Simulation summary

## Pr₂Be₂SiO₇ melilite
r2SCAN shifted to the HSE06 gap results
ordinary-ray index of refraction at a wavelength of 589 nm: 1.86
refractive index for 589 nm light polarised parallel to the c-axis: 1.83

## Cs₃P₇ (P4₁)
r2SCAN+rVV10 shifted to the HSE06 gap results
ordinary-ray index of refraction at a wavelength of 589 nm: 2.44
refractive index for 589 nm light polarised parallel to the c-axis: 2.43

## Ra₂MnB₆O₁₂ (R3̄)
r2SCAN+U shifted to the HSE06 gap results
ordinary-ray index of refraction at a wavelength of 589 nm: 1.74
refractive index for 589 nm light polarised parallel to the c-axis: 1.65

## HNO₃ (P2₁/c)
r2SCAN+rVV10 shifted to the HSE06 gap results
RI (589 nm, ⊥ bc plane): 1.55
refractive index for 589 nm light polarised parallel to the c-axis: 1.63
nb(589 nm): 1.72